First-principles data

mBEEF gives Pb3S2Te (P-3m1) (ordered P3m1 structure with 17% unlike-atom pairs) (remark: doubtful: it includes the strain energy of another functional's geometry) an energy relative to the P-3m1 order with 33% unlike pairs of -1.098 meV/atom.